First-principles data

crystal; space group; method; result
trigonal Ta3Se4S2; No. 156; r²SCAN+rVV10; "avg. Bader charge (Ta) 1.71 e; avg. Bader charge (Se) -0.80 e; avg. Bader charge (S) -0.96 e"
orthorhombic Ca3Pt2Au; No. 65; r2SCAN meta-GGA; "avg. Bader charge (Ca) 1.38 e; avg. Bader charge (Pt) -1.49 e; avg. Bader charge (Au) -1.16 e"
tetragonal Sr2Pd4Bi3Sb; No. 115; r²SCAN+rVV10; "avg. Bader charge (Sr) 1.44 e; avg. Bader charge (Pd) -0.67 e; avg. Bader charge (Bi) -0.03 e; avg. Bader charge (Sb) -0.13 e"
monoclinic ZnMnCl4; No. 10; r²SCAN+U+rVV10; "avg. Bader charge (Zn) 1.22 e; avg. Bader charge (Mn) 1.45 e; avg. Bader charge (Cl) -0.67 e"
triclinic Bi6MgO4(AsO4)4; No. 2; r2SCAN meta-GGA; "avg. Bader charge (Bi) 2.03 e; avg. Bader charge (Mg) 1.79 e; avg. Bader charge (As) 2.80 e; avg. Bader charge (O) -1.26 e"
monoclinic BaBiZnF7; No. 14; r2SCAN meta-GGA; "avg. Bader charge (Ba) 1.77 e; avg. Bader charge (Bi) 2.26 e; avg. Bader charge (Zn) 1.50 e; avg. Bader charge (F) -0.79 e"
orthorhombic BaAl2Se4; No. 66; r²SCAN+rVV10; "avg. Bader charge (Ba) 1.51 e; avg. Bader charge (Al) 2.23 e; avg. Bader charge (Se) -1.50 e"
BaSr7MnTi7O24; R3m; r²SCAN+U; "avg. Bader charge (Ba) 1.56 e; avg. Bader charge (Sr) 1.63 e; avg. Bader charge (Mn) 2.02 e; avg. Bader charge (Ti) 2.38 e; avg. Bader charge (O) -1.32 e"
rhombohedral Nb2V3Mo2; No. 166; r2SCAN meta-GGA; "avg. Bader charge (Nb) 0.22 e; avg. Bader charge (V) 0.42 e; avg. Bader charge (Mo) -0.84 e"
tetragonal FeIr5Al4; No. 123; r2SCAN meta-GGA; "avg. Bader charge (Fe) 0.84 e; avg. Bader charge (Ir) -2.00 e; avg. Bader charge (Al) 2.29 e"
tetragonal MgTi2MnIr2Ga2; No. 115; r2SCAN meta-GGA; "avg. Bader charge (Mg) 1.58 e; avg. Bader charge (Ti) 1.31 e; avg. Bader charge (Mn) 0.46 e; avg. Bader charge (Ir) -2.23 e; avg. Bader charge (Ga) -0.09 e"
Nb6NiAl2; P-62m; r2SCAN meta-GGA; "avg. Bader charge (Nb) 0.40 e; avg. Bader charge (Ni) -1.54 e; avg. Bader charge (Al) -0.42 e"
orthorhombic Ho2ReB6; No. 55; r2SCAN meta-GGA; "avg. Bader charge (Ho) 1.63 e; avg. Bader charge (Re) 0.24 e; avg. Bader charge (B) -0.58 e"
orthorhombic ordered Mg0.5Zn0.5Ag; No. 44; r2SCAN meta-GGA; "avg. Bader charge (Mg) 1.57 e; avg. Bader charge (Ag) -0.73 e; avg. Bader charge (Zn) -0.11 e"
Pd8SnTe2; C2/m; r2SCAN meta-GGA; "avg. Bader charge (Pd) -0.18 e; avg. Bader charge (Sn) 0.86 e; avg. Bader charge (Te) 0.27 e"
tetragonal LaPt2O4; No. 88; r2SCAN meta-GGA; "avg. Bader charge (La) 2.21 e; avg. Bader charge (Pt) 1.03 e; avg. Bader charge (O) -1.07 e"